{"formula": "As3CdCuK2Si", "sg": "Pm, No. 6", "case": "gap: HSE06, wavelength: 589, thickness: 500", "xc": "r2SCAN with spin-orbit coupling, by independent particles and with the shift to HSE06's gap, where absorption reaches 1 per μm", "remark": "0.39 eV above the gap", "absorption onset (α = 1 μm⁻¹) with SOC [eV]": 1.19}
{"formula": "Cd17Ge2Te17", "sg": "Pmm2, No. 25", "case": "gap: HSE06, wavelength: 589, thickness: 500", "xc": "r2SCAN with spin-orbit coupling, by independent particles and with the shift to HSE06's gap, where absorption reaches 1 per μm", "absorption onset (α = 1 μm⁻¹) with SOC [eV]": 0.81}
{"formula": "GaSe", "sg": "P-6m2, No. 187", "case": "gap: HSE06, wavelength: 589, thickness: 500", "xc": "r2SCAN with spin-orbit coupling, by independent particles and with the shift to HSE06's gap, where absorption reaches 1 per μm", "absorption onset (α = 1 μm⁻¹) with SOC [eV]": 2.09}
{"formula": "MgBe7Te8", "sg": "C2", "case": "gap: HSE06, wavelength: 635, thickness: 500", "xc": "r2SCAN with spin-orbit coupling, by independent particles and with the shift to HSE06's gap, where absorption reaches 1 per μm", "remark": "1.25 eV above the gap", "absorption onset (α = 1 μm⁻¹) with SOC [eV]": 3.70}